Simulation summary

## β-phase Si₃N₄ (0001) surface with areal densities of 6.0 NH₂/nm² and 6.0 NH/nm², band of the Si-N stretch of NH2 bonded to Si (mixed with the motion of the slab's own bonds; 6 modes per cell) at the reacting site before the step N-MoF5* + N2H4 → N-MoF4(NHNH2)* + HF (earlier: MoF6 binds at N-H and loses F as HF; one surface proton had also moved), 1.5 nm² per periodic cell
rev-vdW-DF2 results
remark: such values missed their lab check in r2SCAN+rVV10; less sure, as it couples to atoms that were held
intensity-weighted average harmonic wavenumber: 844 1/cm

## gaseous RhBr(CO)3, name: bromotricarbonylrhodium
binary-encounter-Bethe (BEB) theory on Hartree-Fock orbitals with an ωB97M-V threshold results
remark: not checked against measurements
total electron-impact ionization cross section Q_ion(10 eV): 0.136 Å²

## amorphous InGaZnO_x (In/Ga/Zn molar ratio 4/2/3), In atom (with a share of the trapped electrons; neighbours O at 2.15, 2.16 and 2.20 Å; nearest metal In at 2.88 Å; 2.01 Å from the defect) at an O vacancy with one H 2.8 Å away (charge -1; as H on metal; the missing O was bonded to 3 In; the metals nearest to the vacant site are In at 1.9 Å, In at 2.0 Å, In at 2.5 Å, In at 3.1 Å and In at 3.2 Å)
r²SCAN results
remark: such values missed their lab check, which had only other elements; a learned potential made the glass; metals trap two of the electrons, and in HSE06 such forms are almost never as stable as charge +1; the sign means little, as η is near 1
¹¹⁵In quadrupolar coupling constant C_Q: -243 MHz
η (EFG): 0.90

## adsorbed (CH₃)₂NNH₂ splitting into adsorbed N(CH₃)₂ and NH₂ on Mo(110) predosed with 2.3 (EtCp) per nm², slab cell with a surface area of 1.75 nm²
harmonic transition-state theory on rev-vdW-DF2 results
remark: this method missed its lab check on clean surfaces' barriers; any barrier to entering the layer is left out; may be too fast, as any rise to the separated fragments isn't counted
log10(sr) at 300 °C, with sr the reactive sticking coefficient without blocking by the layer: -1.2

## amorphous InGaZnO_x (In/Ga/Zn molar ratio 2/1/2), O atom (bonded to 1 In and 3 Zn; 2.66 Å from the defect) at an O vacancy (charge +2; the missing O was bonded to 2 In and 1 Zn; nearest metals In at 1.7 Å, In at 2.4 Å, Zn at 2.8 Å, Ga at 3.1 Å and Zn at 3.5 Å)
HSE06 on r2SCAN geometries results
remark: such values missed their lab check; a learned potential made the glass
¹⁷O quadrupolar coupling constant C_Q: -2.43 MHz

## hydroxyl-covered monoclinic HfO₂(001) with a bridging OH density of 7.6 × 10¹⁴ cm⁻², surface Hf atom (bonded to 6 O, and to F of the adsorbate; 0.9 Å below the adsorbate-free surface's top heavy atom; one of 2 alike) beside reacted F2 (split into 2 × F (on Hf)), adsorbed at a surface density of 0.95 × 10¹⁴ per cm²
PBEsol ΔSCF on r2SCAN+rVV10 geometries results
remark: its lab check passed, but had no case like this; other products may be lower; less sure for a transition metal in a compound
Hf 4f7/2 BE shift from the substrate signal: -0.11 eV

## SiC (space group P6₃mc), Nb_Si at the Si core of the basal-plane 30° Shockley partial dislocation, 4H polytype, Burgers vector 1/3⟨1-100⟩, line along ⟨11-20⟩, glide plane (0001), core structure: glide set, with its core atoms paired along the line, one defect per 12.3 Å of line
r²SCAN results
nearest-neighbour distance of Nb in the bulk, charge state +1: 2.02 Å
Löwdin charge of Nb in the bulk, charge state +1: 1.23 e

## amorphous In-Ga-Zn oxide (In:Ga:Zn = 1:3:6), O atom (bonded to 1 In and 2 Ga; 3.26 Å from the defect) at an O vacancy holding one H (charge +1; as H on metal; the missing O was bonded to 1 In, 1 Ga and 2 Zn; nearest metals Zn at 1.9 Å, Zn at 2.0 Å, Ga at 2.4 Å, In at 2.4 Å and Zn at 2.9 Å)
HSE06 on r2SCAN geometries results
remark: such values missed their lab check; a learned potential made the glass
¹⁷O quadrupolar coupling constant C_Q: 4.74 MHz

## reaction Si2H6* → 2 SiH3* on Ru(10-15) precovered with 2.4 Me-amd per nm², 1.69 nm² cell, Me-amd: N,N'-dimethylacetamidinate
harmonic transition-state theory on RPBE//rev-vdW-DF2 results
remark: the barrier may be far too high, as the path may not begin at the reactant's lowest pose; any barrier to entering the layer is left out; only an estimate, as no saddle converged
log10(sr) at 300 °C, with sr the reactive sticking coefficient without blocking by the layer: 0.0

## a-Ta₂O₅ (4.7 OH/nm²), surface O atom (bonded to H and Ta, and to Al of the adsorbate; 0.8 Å below the adsorbate-free surface's top heavy atom; one of 2 alike) beside the adsorbed product of the step O-H* + AlCl3 → O-AlCl2* + HCl, adsorbed at a surface density of 0.79 × 10¹⁴ per cm²
r2SCAN ΔSCF on r2SCAN+rVV10 geometries results
remark: its lab check passed, but had no case like this; one small patch, and a learned potential made the glass; the surface is metastable, as it has a lower form; the product may have lower forms
EB(O 1s) (adsorbate-free surface E_vac = 0, calibrated to one experimental line): 536.91 eV
O 1s BE shift from the substrate signal: 1.68 eV
initial-state term of ΔEB(O 1s) relative to the substrate line: 0.28 eV
final-state relaxation term in BE(O 1s) − BE(substrate O 1s): 1.40 eV

## otherwise H-passivated Si(110) surface, reaction SnH3* + H* → SnH2* + H2(g) (elimination from an adsorbed fragment; the group's H leaves with the other site's H) at two bonded surface atoms (Si-SnH3 and Si-H), A_cell = 1.25 nm²
rev-vdW-DF2//r2SCAN+rVV10 results
remark: not checked against measurements; the path's product lies well above the lowest
ΔE_rxn (to separated products): 1.70 eV
energy change to the adsorbed products, before desorption: 1.60 eV
gaseous product desorption energy: 0.10 eV

## the intermediate in the aqueous oxidation of the Si-Si bond of SiH(OSiH3)(SiH3)-SiH3 (a cluster model of silicon's native oxide) by H2O2 with F⁻, 3 further explicit waters, etchant at 1 mol/L, its parts already together, multistep oxidation; at this point: adduct
ωB97M-V/SMD//B3LYP-D4 results
Si–Si(leaving group) Wiberg bond index: 0.94
IAO atomic charge at the Si centre: 0.69 e
leaving-silicon IAO charge: 0.33 e

## BeO (space group P6₃mc), decohesion between adjacent (0001) planes, wurtzite-type, stepped fracture surface in a 5.39 Å × 5.39 Å cell with 60° between the cell vectors
PBEsol on rescaled r2SCAN geometries results
remark: not checked against measurements; may depend on the slab's thickness
relaxed work of separation W_sep for the lowest-energy structure found with r2SCAN (both surfaces combined): 4.29 J/m^2

## Rh–ring bond cleavage in adsorbed Rh(cyclo[CCHCHCHCH]) on Rh(100), giving Rh* and cyclo[CCHCHCHCH]*
optB88-vdW//rev-vdW-DF2 results
remark: the same calculation in rev-vdW-DF2 missed its lab check; an adsorbate's ring lies on the surface, and has nearly left its metal; the saddle has no imaginary mode on a rigid slab
forward activation barrier from the adsorbed reactant: 0.50 eV

## antipolar orthorhombic (Pbca) HfO₂ doped with 12.5 cat.% Al, charge-compensated by oxygen vacancies on 3.12% of the O sites, on a (111) polar-phase template at -2% epitaxial strain, in its own energetically favored orientation, one Hf₂₈Al₄O₆₂ quasirandom configuration
r2SCAN+rVV10 results
CN_eff(Al): 5.2
mean bond length at Al sites: 1.922 Å
CN_eff(Hf): 6.6
mean bond length at Hf sites: 2.113 Å
CN_eff(O): 3.3
mean bond length at O sites: 2.083 Å

## α-cristobalite SiO₂(101) slab bearing 4.9 single silanols (≡Si-OH) per square nanometer of surface, band of the Si-O stretch of OH bonded to Si (mixed with the motion of the slab's own bonds; bend of OH bonded to Si; the higher in wavenumber of 2 such; 4 modes per cell) at the reacting site after the step O-H* + MoCl5 → O-MoCl4* + HCl, 1.6 nm² per periodic cell
r2SCAN+rVV10 results
remark: such values missed their lab check in r2SCAN+rVV10; the product may have lower forms
ν̃_harm of the band's lowest-wavenumber component: 965 1/cm
max. harmonic freq. in the band: 990 1/cm

## bare Cu(100) surface, C atom (bonded to 3 H and C) of intact adsorbed acetic acid, adsorbed at a surface density of 0.99 × 10¹⁴ per cm²
RPBE ΔSCF on r2SCAN+rVV10 geometries results
remark: the hole is probably overscreened in this small cell; a charge-transfer final state, so the main line may lie higher
C 1s core-level binding energy (CLBE, Fermi-level reference, aligned to one measured peak): 286.27 eV

## cubic BN, Mgᵢ, uncharged defects at 1E20/cm3, 300 K, relaxation-time approx.
PBEsol (partly with r2SCAN force constants) + T-matrix and Boltzmann transport results
remark: the same calculation in r2SCAN missed its lab check; from a small supercell, whose images affect the defect strongly
vibrational frequency below which modes carry 50% of the phonon heat flux: 4.7 THz
phonon mean-free-path threshold below which 50% of heat conduction occurs: 630 nm

## Ti-decorated Σ3(112)/[11̄0] STGB in fcc-Ir, dopant on Ir site, 2.76 dopant atoms/nm²
PBEsol + Landauer transport results
remark: the same calculation in r2SCAN missed its lab check on pure metals' clean boundaries; the solute hardly binds there; the solute's site lies off the boundary plane; may not be converged
additional specific resistance due to the solute: 0.142 fΩ m²
RA: 0.705 fΩ m²
⟨R⟩, average electron reflection probability: 58.7 %
Landauer–Büttiker conductance per unit area: 0.8321 ×10¹⁵ S/m²

## zircon-type ZrSiO₄, v_{O}–Hᵢ pair, charge +1, Cs symmetry, local vibrational mode: the highest of 2, mainly a stretch of Si-H
PBEsol at r2SCAN's lattice results
remark: the H fills the vacancy; rough, as the stretch pulls hard on its neighbours
ω_harm: 1956 1/cm

## rutile-type GeO₂(110) slab with 5.6 HCl per nm² adsorbed on its originally bare surface, 1.07 nm² slab cell
r2SCAN+rVV10 results
remark: sensitive to the slab's thickness
number of cleaved back bonds in the supercell: 0

## α-AlF₃(011̄2) + 1 AlF₃, reaction Al* + 3 F* + 3 iPrOH(g) → Al(OiPr)3(g) + 3 HF(g) at the added Al atom (originally bonded to 5 F), 1.92 nm² slab cell
RPBE//r2SCAN+rVV10 results
remark: r2SCAN+rVV10 missed its lab check on which materials etch
overall reaction energy per atom removed: 3.57 eV

## Ga₂SSe₂ quintuple layer of α-In₂Se₃ type (Se-Ga-S-Ga-Se from the top), in a form that is polar, but stacked as AbBaC, on the polar form's lattice
r²SCAN results
remark: not checked against measurements
relative energy with respect to the polar structure: 11.57 meV per 5-atom cell

## beta-Ga2O3 (space group C2/m), S on O's site next to interstitial O, in its lowest form at each charge
DD-r2SCAN results
remark: not checked against measurements
V_rel (q = 0): 19.6 Å^3
slope of the defect formation energy versus biaxial strain in the (001) plane (tensile positive) for charge state 0: -242 meV/%
strain derivative of the defect formation energy under uniaxial tension along [100], charge state 0: -36 meV/%

## halfway point between AbBcBbA BcCaCcB and AbBcBbA CaAbAaC stacking in a parallel bilayer of WSi₂N₄, biaxial strain of +2%, stacking sequence read from the bottom up, capital letters denote anions
HSE06-D3(BJ) on r2SCAN+rVV10 geometries results
remark: not checked against measurements; sensitive to the layer spacing, which this method didn't relax
relative energy with respect to AbBcBbA BcCaCcB stacking: 20.61 meV per unit cell

## N_O near the Al₂O₃/Al₀.₂₅Ga₀.₇₅N(0001) interface, 2.9 Å into the amorphous Al2O3 from interface 2, the N face, (000-1), of Al0.25Ga0.75N against Al2O3, at a site bonded to 3 Al, Fermi level at the VBM of Al0.25Ga0.75N, against N2 molecules and O2 molecules
HSE results
remark: one site in one model; includes a wider rearrangement of the stack; not converged with the cell's size; not checked against measurements
E_f (q = +3): 3.10 eV

## (011̄2) FeF₃ at the fivefold site, reaction FeCl2* + F* + HCl(g) → FeCl3* + HF(g) at a top Fe atom (originally bonded to 5 F), 1.33 nm² slab cell
ωB97M-V//r2SCAN+rVV10 results
remark: not checked against measurements; a state may be metastable
ΔE_uptake of the ligand: 1.20 eV

## amorphous InGaZnO_x (In/Ga/Zn molar ratio 4/1/1), O atom (bonded to 3 In and 1 Ga at 1.86 to 2.43 Å), defect-free quenched configuration #6
LAK on r2SCAN geometries results
remark: such values missed their lab check; a learned potential made the glass; the sign means little, as η is near 1
¹⁷O quadrupolar coupling constant C_Q: -2.52 MHz

## H-terminated Ge(001)-(2×1), neutral Al atom on Ge's site, in-plane supercell area 1.28 nm²
r2SCAN+rVV10 results
remark: this method missed its lab check
E_seg(9→6), negative = favourable: 0.02 eV
ΔE_seg (ninth layer to top layer, H of that site removed as ½ H₂), negative if favourable: 0.31 eV

## the reaction Si3H8* + F* → SiH3SiH2SiH2* + HF* on Si-terminated hexagonal MoSi2(10-11)
harmonic transition-state theory on rev-vdW-DF2 results
remark: this method missed its lab check on barriers; a bond is so stretched that an adsorbate may be little more than its pieces; the surface itself rearranges
log10 of the site-normalized backward rate constant in s⁻¹ at unit coverages, 300 °C: 0.9

## Ti₃SiC₂ (space group P6₃/mmc), migration of the Ta interstitial
r²SCAN results
Bader atomic charge of tantalum in the transition-state configuration: -0.11 e
local magnetic moment on Ta in the transition state: 0 μ_B
relaxation volume at the saddle point: 17.2 Å^3
shortest Ta–Si separation in the transition-state geometry: 2.59 Å
shortest Ta–Ti separation in the transition-state geometry: 2.59 Å

## GaAlAs₂ in the P-4m2 structure with 12.5% Si occupancy of the Al sublattice (1.4×10²¹ cm⁻³), non-SOC calculation, ordered alloy host at its undoped r2SCAN lattice constants, periodic neutral impurity array
TASK on r2SCAN geometries results
remark: not checked against measurements
valence-band shift ΔEv relative to the undoped crystal, aligned at the host cores: -0.070 eV
VBM spectral weight: 99 %
Si contribution to the valence band maximum: 0.7 %
doping-induced conduction band edge shift (aligned at the host cores): -0.114 eV
fraction of spectral weight preserved at the conduction band edge: 97 %
Si character of the CBM: 2.1 %